Computed values

Crystal & Symmetry & System & Theory & Hole effective mass (harmonic mean over directions) [m₀] \\
\hline
3R-MoSe2 & R3m & sheet, 5 layers & DFT (LDA) & 0.880 \\